Calculated properties

Formula  Symmetry  Method  Volume per atom [A^3/atom]
AuSc₃O₆  P-1  MACE-MPA-0 (machine-learned potential)  11.9
Mg₂SrBa  P4/mmm  PET-OMAD-S (machine-learned potential)  37.1